(La, P) co-doped monoclinic Hf0.5Zr0.5O2 (P21/c) with 6.25% La and 6.25% P on the cation sites, fully relaxed Hf14Zr14La2P2O64 supercell, one special quasi-random structure | r²SCAN+rVV10 (remark: not checked against measurements) | average ion-clamped dielectric constant ε∞ 4.56